DFT results

URhIn (P$\bar{6}$2m, No. 189), under biaxial strain of +1.5% in the (0001) plane / PBEsol+SOC / density of states within about 0.2 eV of the Fermi level 1.896 states/eV per atom / largest spin moment on one atom 1.418 μB / largest orbital moment on one atom, in size 2.004 μB
dihafnium sulfide (P6$_3$/mmc, No. 194), -2.4% strain applied along the [1$\bar{1}$00] axis / GGA-PBEsol (remark: doubtful) / density of states within about 0.2 eV of the Fermi level 0.486 states/eV per atom